DFT results

Task: estimate the PET-OMat-S (machine-learned potential) result for Mg2 Mo1 O8 Sc2 W1 (space group C2/m, #12) (+1.5% [010] uniaxial strain, lateral dimensions fixed) (remark: not the ground state; doubtful: it relaxed to a cell whose proportions differ from the given one's by over 8%).
Answer: softest optical mode frequency at q = 0 (negative if unstable) 121.3 cm^-1

Task: estimate the r2SCAN meta-GGA result for Nb8Ni3Ru (space group C2/m) (-1% biaxial strain in the (001) plane).
Answer: softest optical mode frequency at q = 0 (negative if unstable) 88.31 cm^-1

Q: What does r2SCAN meta-GGA give for Co1 Ge2 (space group Cmce, #64) ((001) biaxial strain, ε_∥ = +1.5%, ε_⊥ = 0)?
A: The softest optical mode frequency at q = 0 (negative if unstable) is 110.8 cm^-1.

Q: What does MACE-MPA-0 (machine-learned potential) give for Ir2 Ni1 (space group P-3m1, #164) (-1% [11-20] uniaxial strain)?
A: The softest optical mode frequency at q = 0 (negative if unstable) is 89.36 cm^-1.

Q: What does DFT (PBEsol) give for CaZrCl6 (space group Fm-3m)?
A: The softest optical mode frequency at q = 0 (negative if unstable) is -34.12 cm^-1, the direction-averaged optical dielectric constant is 2.920, the isotropically averaged refractive index n(λ → ∞) is 1.709 and the birefringence (n_e − n_o) is 0.000.

Q: What does HSE06 hybrid DFT give for Al1 Zn2 (space group Cmmm, #65)?
A: The softest optical mode frequency at q = 0 (negative if unstable) is 85.63 cm^-1.

Q: What does PET-OMat-S (machine-learned potential) give for As4 Mg1 Sn2 Zn1 (space group I-4, #82) (+1% (100) biaxial strain)?
A: The softest optical mode frequency at q = 0 (negative if unstable) is 58.94 cm^-1.

Q: What does DFT (PBEsol) give for ordered BaZn0.5Cd0.5 (space group Fm-3m, #225)?
A: The softest optical mode frequency at q = 0 (negative if unstable) is 60.07 cm^-1.

Q: What does SG4 give for Bi1 Ge1 K1 (space group R3m, #160)?
A: The softest optical mode frequency at q = 0 (negative if unstable) is 79.18 cm^-1.

Q: What does HSE06 hybrid DFT give for Cu2 Li1 Y3 (space group P4/mmm, #123)?
A: The softest optical mode frequency at q = 0 (negative if unstable) is 64.68 cm^-1.

Task: estimate the DFT (PBEsol) result for InPbSb2 (space group R-3m).
Answer: softest optical mode frequency at q = 0 (negative if unstable) 70.40 cm^-1

Q: What does DFT (PBEsol) give for Be1 Cd1 O2 (space group I-42d, #122) (under 3 GPa)?
A: The softest optical mode frequency at q = 0 (negative if unstable) is 119.5 cm^-1, the κ_l,avg (300 K) is 9.091 W/(m·K), the phonon thermal conductivity perpendicular to the c-axis at room temperature is 9.398 W/(m·K), the lattice contribution to the c-axis thermal conductivity at room temperature is 8.477 W/(m·K) and the lattice thermal conductivity (κ_xx + κ_yy + κ_zz)/3 at room temperature with one isotope per element is 9.333 W/(m·K).

Task: estimate the PET-OMat-S (machine-learned potential) result for ilmenite NiTiO3 (space group R-3, #148) (+4.5% [1-100] uniaxial strain, lateral dimensions fixed) (remark: not the ground state).
Answer: softest optical mode frequency at q = 0 (negative if unstable) 165.2 cm^-1

Q: What does PBE0 give for Be2 Hg1 S1 Se2 (space group Cmc21, #36)?
A: The softest optical mode frequency at q = 0 (negative if unstable) is 44.55 cm^-1.

Q: What does HISS+SOC give for Ag1 Cu1 (space group P4/mmm, #123)?
A: The softest optical mode frequency at q = 0 (negative if unstable) is 133.9 cm^-1.

Q: What does r2SCAN+rVV10 give for Se6 Sn2 Ti1 (space group C2/m, #12) (-1% (001) biaxial strain)?
A: The softest optical mode frequency at q = 0 (negative if unstable) is -108.8 cm^-1.